Crystal & System & Theory & Remark & Result \\
\hline
CH₃CH₂C(O)CHCHCHCHCH(a) → CH₃CH₂C(O)CHCHCCHCH(a) + H(a) on the Mo(110) facet & - & RPBE//rev-vdW-DF2 & not checked against measurements & reaction energy (each species adsorbed separately) -0.38 eV \\
bare Co(0001) & reaction Ru(tmm)(CO)3 → Ru(tmm)(CO)2* + CO* (Ru(tmm)(CO)3 = tricarbonyl(trimethylenemethane)ruthenium) at a full inhibitor layer of aniline (bound by aniline → C6H6N* + ½ H2; 2.0 per nm²), 1.47 nm² cell & optB88-vdW//r²SCAN+rVV10 & not checked against measurements; the inhibitors move aside, over an unknown barrier & reaction energy (from the separated reactants to the adsorbed products) -2.23 eV \\
bare Ru(0001) & reaction RuO4 → RuO4* (between the inhibitors) at a full inhibitor layer of CF3COOH (bound by CF3COOH → C2O2F3* + ½ H2; 6.3 per nm²), less one molecule per cell,, 1.57 nm² cell & r²SCAN+rVV10 & not checked against measurements; the inhibitors move aside, over an unknown barrier & reaction energy (from the separated reactants to the adsorbed products) -4.55 eV \\
bond-switching model of amorphous SiO₂ at normal density & reaction Si-O + HF → Si-F + H-O of one molecule with one Si-O bond, site selected as typical, Si–O distance 1.62 Å, first shell of 4 O for the attacked Si and 2 Si for the leaving O, Si–O–Si = 157° & PBE0-D3(BJ) on r²SCAN+rVV10 geometries & the same calculation in r2SCAN+rVV10 missed its lab check on reaction energies; the glass is a bond-switching model & reaction energy (from the free gas and the empty glass, negative if favourable) 0.31 eV \\
dissociation of SiI* into I* and Si* on Si-terminated C54 TiSi₂(111) & - & RPBE//rev-vdW-DF2 & not checked against measurements; the surface itself rearranges & reaction energy (each species adsorbed separately) -0.16 eV \\
splitting of chemisorbed AlH(CH₃)Cl into adsorbed Al(CH₃)Cl and a hydrogen adatom on Al-terminated RuAl(100) & - & RPBE//rev-vdW-DF2 & this method puts whole depositions too far uphill & reaction energy (each species adsorbed separately) 0.70 eV \\
Si₂N₂O in the amorphous state & reaction Si-O + H2 → Si-H + H-O of one molecule with one Si-O bond, one representative site, d(Si–O) = 1.65 Å, ∠Si–O–Si = 115°, attacked Si bound to 1 O + 3 N, leaving O to 2 Si & r²SCAN on r²SCAN+rVV10 geometries & the same calculation in r2SCAN+rVV10 missed its lab check on reaction energies; a learned potential made the glass; other bonds change too & reaction energy (from the free gas and the empty glass, negative if favourable) 2.34 eV \\
amorphous Ta2O5 & reaction Ta-O + NH3 → Ta-NH2 + H-O of one molecule with one Ta-O bond, at one 2.04 Å bond picked for a low transition state, with the attacked Ta bonded to 6 O, and the leaving O to 2 Ta at an angle of 110° to the bond & rev-vdW-DF2 on r²SCAN+rVV10 geometries & the same calculation in r2SCAN+rVV10 missed its lab check on reaction energies; a learned potential made the glass; other bonds change too; the search is unsure in glasses with a metal; the attacked bond doesn't fully break & reaction energy (from the free gas and the empty glass, negative if favourable) 0.15 eV \\
Si₂₂C₂₂O₃₃H₆₆ model of organosilicate glass (SiCOH) with a methyl-to-silicon ratio of 1 & reaction Si-O + H2 → Si-H + H-O of one molecule with one Si-O bond, at one 1.63 Å bond selected for a low product energy, attacked Si coordinated by 3 O and 1 C, leaving O by 2 Si, Si–O–Si angle 135° & r²SCAN on r²SCAN+rVV10 geometries & the same calculation in r2SCAN+rVV10 missed its lab check on reaction energies; the glass is a bond-switching model & reaction energy (from the free gas and the empty glass, negative if favourable) 0.88 eV \\
bare tungsten(110) & reaction CoCp2 → C10H9Co* + H* (by C-H scission; CoCp2 = bis(cyclopentadienyl)cobalt), supercell area of 1.13 nm² & optB88-vdW//r²SCAN+rVV10 & not checked against measurements & reaction energy (from the separated reactants to the adsorbed products) -2.41 eV \\
Si(100)-(2×1):F with one F on each dimer atom & etch step (*Si)2SiF2 + H(g) → (*Si)SiHF2 + *Si• (H• breaking the Si-Si back bond; once the site has reacted with 1 F2), cell area 1.18 nm² & RPBE//r²SCAN+rVV10 & not checked against measurements & reaction energy (from the separated reactants to the product) -1.24 eV \\
the reaction RhCl2* + H* → RhCl* + HCl* on Al/Rh-terminated RhAl(110) & - & optB88-vdW//rev-vdW-DF2 & this method puts whole depositions too far uphill & reaction energy (each species adsorbed separately) 1.64 eV \\
hydrogen-covered silicon (001)-2×1 surface with a single subsurface germanium atom immediately under the reacting site & reaction H* + H* → H2(g) (recombinative desorption) at neighbouring atoms of two dimers in one row (Si-H and Si-H), surface supercell of 2.36 nm² & HSE06-D3(BJ)//r²SCAN+rVV10 & not checked against measurements & reaction energy (to the separated products) 2.34 eV; reaction energy (to the adsorbed products, before desorption) 2.26 eV; desorption energy of the gaseous product 0.08 eV \\
bare copper(111) & reaction Hf(NMe2)4 → C8H23HfN4* + H* (by C-H scission; Hf(NMe2)4 = tetrakis(dimethylamido)hafnium) at a full inhibitor layer of pivalic acid (bound by tBuCOOH → C5H9O2* + ½ H2; 3.4 per nm²), supercell area of 1.48 nm² & optB88-vdW//r²SCAN+rVV10 & not checked against measurements; a product has no bond to the surface, and might desorb; the inhibitors move aside, over an unknown barrier & reaction energy (from the separated reactants to the adsorbed products) 0.45 eV \\
amorphous TiO2 with 4.1 OH per nm² & reaction O-H* + MoCl5 → O-MoCl4* + HCl at a full inhibitor layer of trimethoxy(propyl)silane (bound by Si(nPr)(OMe)3 + H* → SiC5H13O2* + CH4O; 2.0 per nm²), 1.46 nm² cell & rev-vdW-DF2//r²SCAN+rVV10 & not checked against measurements; one patch of a glass that a learned potential made; the separated products may be too high & reaction energy (from the separated reactants to the separated products) 0.15 eV \\
organosilicate glass (SiCOH) with CH3/Si = 1/3 (Si₃₀C₁₀O₅₅H₃₀ model) & reaction Si-CH3 + NH3 → Si-NH2 + CH4 of one molecule with one Si-CH3 bond, a single typical 1.83 Å bond between the attacked Si (bound to 3 O, 1 C) and the leaving C (bound to 3 H, 1 Si, angles to the bond 110°, 111°, 111°) & r²SCAN on r²SCAN+rVV10 geometries & the same calculation in r2SCAN+rVV10 missed its lab check on reaction energies; the glass is a bond-switching model & reaction energy (from the free gas and the empty glass, with the by-product removed to the gas, negative if favourable) -0.69 eV \\
amorphous HfO2 with 6.7 OH per nm² & reaction [C5H7O2]* + HfCp2Cl2 → Cl* + [C5H7O2]Hf(C5H5)2Cl* (HfCp2Cl2 = dichlorobis(cyclopentadienyl)hafnium) at a full inhibitor layer of acetylacetone (enol) (bound by Hacac + OH* → C5H7O2* + H2O; 3.3 per nm²), 1.19 nm² cell & rev-vdW-DF2//r²SCAN+rVV10 & not checked against measurements; one patch of a glass that a learned potential made & reaction energy (from the separated reactants to the adsorbed products) 0.13 eV \\
step Ta(CH₃)₃Cl₂* + Si* → Ta(CH₃)₃Cl* + SiCl* on TaSi₂(101̄2) with Si termination & - & r²SCAN+rVV10//rev-vdW-DF2 & this method puts whole depositions too far uphill & reaction energy (each species adsorbed separately) -0.11 eV \\
Si₂Cl₆* dissociation to SiCl₂SiCl₃* + Cl* over the hexagonal MoSi₂(101̄1) surface with Si termination & - & optB88-vdW//rev-vdW-DF2 & not checked against measurements & reaction energy (each species adsorbed separately) -0.82 eV \\
SiH₂F₂* -> SiHF₂* + H* on PtSi(011) with Si termination, in the b < a < c setting & - & optB88-vdW//rev-vdW-DF2 & not checked against measurements & reaction energy (each species adsorbed separately) -1.17 eV \\
the reaction CH3OH* → CH2OH* + H* on Co/Si-terminated CoSi(100) & - & rev-vdW-DF2 & not checked against measurements & reaction energy (each species adsorbed separately) 0.38 eV \\
the reaction SiH2I2* → SiHI2* + H* on Si-terminated NiSi2(111) & - & RPBE//rev-vdW-DF2 & not checked against measurements & reaction energy (each species adsorbed separately) -0.78 eV \\
Re(0001) with 3.8×10¹⁴ Br/cm² on its terrace & etch step *ReBr2 + *Br → ReBr3(g) (the Re is an adatom, and takes Br from the terrace), cell area 1.05 nm² & RPBE//r²SCAN+rVV10 & not checked against measurements; other bonds change too & reaction energy (to the adsorbed products, before desorption) 0.90 eV \\
amorphous Si₄₄O₆₆ cell representing SiOₓ at x = 1.5 & reaction Si-Si + NH3 → Si-NH2 + H-Si of one molecule with one Si-Si bond, attack on Si bonded to 2 O and 2 Si at one representative 2.29 Å bond, displacing Si bonded to 1 O and 3 Si at 101°, 104° and 110° to the breaking bond & PBE0-D3(BJ) on r²SCAN+rVV10 geometries & the same calculation in r2SCAN+rVV10 missed its lab check on reaction energies; the glass is a bond-switching model & reaction energy (from the free gas and the empty glass, negative if favourable) 0.70 eV \\